First-principles data

Q: What does r2SCAN give for Li₂La₂Pr₄Ga (space group I4/mmm, no. 139)?
A: The bulk modulus is 28 GPa.

Task: estimate the r2SCAN result for Ta₉W (space group P4/m, no. 83).
Answer: resistivity at 300 K of a square wire 8 nm wide in r2SCAN 20.1 μΩ cm

Q: What does PBEsol, with HSE06's band energies give for MgCdSi2As2P2 (space group P1) (carriers: holes)?
A: The weighted hole mobility, the mobility times the density-of-states mass to the power 3/2 is 92 cm²/(V s), the momentum relaxation time of holes is 75 fs, the size of the Seebeck coefficient with 10¹⁸ holes per cm³, by that model is 360 μV/K and the holes' density-of-states mass on HSE06's bands is 0.47 mₑ.

Task: estimate the HSE06+D3 result for CaSnS₃ (space group Pnma, no. 62).
Answer: volume 20.4 Å³/atom

Q: What does r2SCAN give for SrCa₂PbSe₄ (space group P4/mmm, no. 123)?
A: The shear modulus is 31 GPa and the Young's modulus is 77 GPa.

Task: estimate the r2SCAN result for Mn₃ScO₆ (space group P-1, no. 2).
Answer: density 4.68 g/cm³, energy above competing phases 20 meV/atom and cohesive energy 5.59 eV/atom

Q: What does r²SCAN+rVV10 give for Hg₂TeF₅ (space group Fmm2, no. 42)?
A: The volume is 16.4 Å³/atom.

Q: What does r2SCAN give for AlTi₂AsO₈ (111) (space group C222, no. 21)?
A: The surface energy is 0.94 J/m2.

Task: estimate the r2SCAN result for Li5SiSb4 (space group C2/m).
Answer: shear modulus 15 GPa and Young's modulus 39 GPa

Q: What does r²SCAN+U give for Th₂Ti₂O₇ (space group Fd-3m, no. 227)?
A: The energy of formation is -3.64 eV/atom.

Q: What does r2SCAN give for SrMg₂Mo₃O₁₂ (10-14) (space group R-3c, no. 167)?
A: The ionization energy is 7.43 eV.

Task: estimate the r2SCAN result for orthorhombic CaTiO₃ (001) (space group Pnma, no. 62).
Answer: ionization energy 6.41 eV